Calculated properties

Ti3CN2 (P4/nmm)
functional: MS1
density of states within about 0.4 eV of the Fermi level: 0.328 states/eV per atom

Zr3NbGa2C2 (zirconium niobium gallium carbide) (P3m1), (11-20) facet, 4.9 Å film
functional: DFT-HSE06
work function: 3.45 eV

BaLaSiGe (Cmc21)
functional: DFT-r2SCAN
mean distance from Ge to its 2 nearest neighbours: 2.535 Å

Mg2Rh intermetallic (Cmcm)
functional: HISS
density of states within about 0.2 eV of the Fermi level: 0.220 states/eV per atom